crystal	space group	case	functional	energy relative to the Cmm2 order [meV/atom]
Ga2In2PAs3	Cmm2, No. 35	P1 configuration, 67% heteroatomic pairs	r²SCAN	0.000